When a neutral Nb-on-Sc antisite in ScNbSi (P4/nmm) (24-atom cell) is calculated with DFT (r2SCAN), the mean radial displacement of the defect's first coordination shell (positive outward) is -0.056 Å and the displacement d_max of the most displaced host atom is 0.066 Å.